First-principles data

When the (010) B4 Hf1 Nb2 surface in Immm (8.3 Å slab) is calculated with PET-OMAD-S (machine-learned potential), the surface energy is 3.65 J/m2. We ran r²SCAN+D3(BJ) on a neutral Se vacancy (next to 2 Hf and 1 Zr) in Hf1 Se8 Ta1 Zr2 in P2/m (supercell of 24 atoms) and found that its density of states within about 0.4 eV of the Fermi level is 0.458 states/eV per atom. We ran PET-OMat-S (machine-learned potential) on a neutral Ni vacancy in Ir1 Ni2 Pd1 Si2 in P4mm (24-atom cell, chemical potentials of the pure elements) and found that its formation energy is 1.29 eV. When In4 Ni15 Sn1 in P4/mmm is calculated with PBEsol, the bulk modulus is 181 GPa. When a neutral S vacancy in ZrAsS in C2/m (30-atom cell) is calculated with r2SCAN, the mean outward shift of the defect site's first shell of neighbours is 0.153 Å and the largest shift of a host atom is 0.158 Å. We ran LDA (VWN) on the (110) Mo2 Ta1 surface in P4/mmm (4.5 Å slab) (remark: doubtful: it includes the strain energy of another functional's geometry) and found that its surface energy is 3.15 J/m2. We ran HSE06 on Se substituting for Br (next to 2 Ca and 1 Mn) in a sheet of Br6 Ca2 Mn1 (on 1 of 18 sublattice sites) and found that its ionization energy is 7.23 eV. We ran WC on Mo3 Nb3 Pb1 Si1 in R3 and found that its density of states within about 0.4 eV of the Fermi level is 0.498 states/eV per atom.